Calculated properties

Task: estimate the DFT-r2SCAN result for ScTaFeCo (F-43m, #216).
Answer: net magnetization 0.28 μ_B/atom

Task: estimate the DFT-r2SCAN result for MnCu7 (Fm-3m, #225).
Answer: reflectance at a wavelength of 450 nm 60 %, reflectance at a wavelength of 550 nm 66 %, reflectance at a wavelength of 633 nm 65 % and reflectance at a wavelength of 650 nm 66 %

Task: estimate the DFT-r2SCAN result for Y3ONSe2 (C2/m, #12).
Answer: conduction-band effective mass 1.10 m_0

Task: estimate the DFT-r2SCAN result for Sc2CuAl (P4/mmm, #123).
Answer: formation energy from the elements -0.38 eV atom⁻¹

Task: estimate the DFT-r2SCAN result for MgZn2Al6 (C2/m, #12).
Answer: Mg-site V_zz -0.41 ×10²¹ V/m², asymmetry parameter of the electric field gradient at Mg 0.38, Mg NQCC (absolute value) 1.96 MHz, highest Mg NQR frequency 0.571 MHz, Zn-site V_zz 0.52 ×10²¹ V/m² and asymmetry parameter of the electric field gradient at Zn 0.01

Task: estimate the r2SCAN shifted to the HSE06 gap result for Ti2Pt2AlSb (I-42d, #122).
Answer: n(0) 4.03, optical dielectric constant 16.2, optical constant n at 589 nm 5.61, birefringence in the long-wavelength limit 0.011, 589 nm birefringence 0.130 and direct-transition absorption onset at α = 1 × 10⁴ cm⁻¹ 1.70 eV

Q: What does DFT-r2SCAN give for Cu2Au8Ga (C2/m, #12)?
A: The unscreened plasma frequency is 6.88 eV, the RMS Fermi velocity is 10.4 ×10⁵ m/s, the resistivity–mean free path product (ρλ) is 11.2 ×10⁻¹⁶ Ω m², the minimum plasma energy ħω_p is 6.72 eV, the ħω_p (max) is 7.00 eV and the product of resistivity and electron mean free path along the most favourable axis is 10.6 ×10⁻¹⁶ Ω m².

Q: What does DFT-r2SCAN give for Pd3Zn2In2 (C2/m, #12)?
A: The minimum palladium–zinc bond distance d_min is 2.58 Å and the minimum palladium–indium bond distance d_min is 2.73 Å.

Q: What does DFT-r2SCAN give for MnFeCoSb (F-43m, #216)?
A: The K_0 is 184 GPa.

Q: What does DFT-r2SCAN give for Pd6GaSb (P4/mmm, #123)?
A: The shear modulus μ is 56.4 GPa, the E-modulus is 152 GPa, the ν is 0.35, the calculated density is 11.2 g/cm^3, the bulk modulus under hydrostatic loading is 171 GPa and the universal anisotropy index (5G_V/G_R + K_V/K_R − 6) is 0.41.

Q: What does r2SCAN+rVV10 give for C28H26CuN4O6 (P-1, #2)?
A: The average QTAIM atomic volume of N is 13.4 Å³, the average QTAIM atomic volume of H is 6.0 Å³, the average QTAIM atomic volume of Cu is 12.3 Å³, the average QTAIM atomic volume of C is 9.9 Å³ and the average QTAIM atomic volume of O is 16.1 Å³.

Task: estimate the DFT-r2SCAN result for BaSrAgGe3 (Fmmm, #69).
Answer: unscreened plasma frequency 1.23 eV, RMS Fermi velocity 2.82 ×10⁵ m/s, resistivity–mean free path product (ρλ) 103 ×10⁻¹⁶ Ω m², minimum plasma energy ħω_p 0.91 eV, ħω_p (max) 1.68 eV and product of resistivity and electron mean free path along the most favourable axis 57.6 ×10⁻¹⁶ Ω m²

Q: What does r2SCAN+rVV10 give for Ca2In2S5 (P-3m1)?
A: The K_0 is 43 GPa.

Q: What does DFT-r2SCAN give for Pa2VF11 (C2/c)?
A: The minimum vanadium–fluorine bond distance d_min is 1.99 Å and the minimum protactinium–fluorine bond distance d_min is 2.05 Å.

Task: estimate the DFT-r2SCAN result for Hf2InN (P63/mmc, #194).
Answer: interband contribution to ε_2 at 3 eV 14 and interband contribution to ε_2 at 5 eV 7.7

Task: estimate the DFT-r2SCAN result for Ca2Zn2Al3 (C2/m, #12).
Answer: K_0 56 GPa

Task: estimate the r2SCAN+rVV10 shifted to the HSE06 gap result for K2ReBr2Cl4 (C2/m, #12).
Answer: n(0) 1.90, optical dielectric constant 3.59, optical constant n at 589 nm 1.96, birefringence in the long-wavelength limit 0.081, 589 nm birefringence 0.107 and Abbe value 15

Task: estimate the DFT-r2SCAN result for Ni2Si (Pnma, #62).
Answer: resistivity–mean free path product along the worst axis 12.9 ×10⁻¹⁶ Ω m²

Q: What does DFT-r2SCAN give for NbW14Mo (Cmmm, #65)?
A: The average net Bader charge per Nb atom is 0.82 e, the average net Bader charge per W atom is -0.07 e and the average net Bader charge per Mo atom is 0.10 e.

Q: What does DFT-r2SCAN give for LaIrPdGa2 (P4/nmm, #129)?
A: The energy width ΔE of the hyperbolic window is 0.00 eV and the average interband ε₂ between 800 and 2500 nm is 35.

Q: What does DFT-r2SCAN give for WRu6Al5 (Cmmm, #65)?
A: The Fermi-level DOS projected onto W 5d orbitals (per eV per W atom) is 0.23, the Fermi-level DOS projected onto Ru 4d orbitals (per eV per Ru atom) is 0.83 and the Fermi-level DOS projected onto Al 3p orbitals (per eV per Al atom) is 0.13.

Task: estimate the r2SCAN+rVV10 result for NaH6TeO6F (R3).
Answer: elastic stiffness C15 -3.9 GPa

Q: What does r2SCAN+rVV10 give for C10H11MnO3 (P21/m, #11)?
A: The effective mass of holes at 10° to the c-axis is 8.7 m_0, the hole effective mass along b is 21 m_0 and the effective hole mass along a direction tilted 10° from the normal to the b–c plane is 23 m_0.

Task: estimate the DFT-r2SCAN result for Li5SnAs3 (C2/c, #15).
Answer: ratio of absorption cross-section to particle volume for a small sphere suspended in water at wavelengths of 400 to 700 nm 11 μm²/μm³ and ratio of absorption cross-section to particle volume for a small sphere suspended in water at wavelengths of 700 to 1350 nm 6.4 μm²/μm³